Simulation summary

formula	symmetry	system	theory	remark	result
the gas-phase reaction Cu(hfac)2 → Cu(hfac) + hfac	-	hfac: hexafluoroacetylacetonato	ωB97M(2)//PBE0-D3(BJ)	not checked against measurements	bond dissociation enthalpy at 298 K 288.2 kJ/mol
a-GaZnO (Ga:Zn = 2:1)	-	O atom (bonded to 2 Ga and 1 Zn; 3.20 Å from the defect) at an O vacancy holding two H (charge +2; as one H on metal and a hydroxyl; the missing O was bonded to 3 Ga; nearest metals Ga at 1.6 Å, Ga at 2.0 Å, Ga at 2.3 Å, Zn at 3.1 Å and Ga at 3.2 Å)	r²SCAN	such values missed their lab check; a learned potential made the glass	quadrupole coupling C_Q of ¹⁷O 6.17 MHz; field-gradient asymmetry η 0.64
KAu4Sn2	I-4c2	r2SCAN lattice parameters and atomic positions	r²SCAN + Boltzmann transport with a constant relaxation time	this method missed its lab check on Hall coefficients for a constant mean free path	ordinary weak-field Hall coefficient at 295 K (negative if electron-like) (field along a) -4.21 ×10⁻¹⁰ m³/C; ordinary weak-field Hall coefficient at 295 K (negative if electron-like) (field along c) 11.5 ×10⁻¹⁰ m³/C; ordinary weak-field Hall coefficient at 295 K (negative if electron-like) (averaged over directions) 1.02 ×10⁻¹⁰ m³/C
amorphous Si3N4 surface with 4.3 NH2 nm⁻² and 4.3 NH nm⁻²	-	tetrakis(dimethylamido)hafnium adsorbed on a full inhibitor layer of benzotriazole (bound by benzotriazole + NH2* → C6H4N3* + NH3; 3.4 per nm²), less one molecule per cell,, cell footprint 1.16 nm², gas pressure set to 10 Pa	transition-state theory on ωB97M-V//r²SCAN+rVV10	not checked against measurements; one patch of a glass that a learned potential made; the slab has a lower form; with estimated vibrations	log10 of the equilibrium fractional coverage by the intact molecule, ignoring reactions (250 °C) -4.1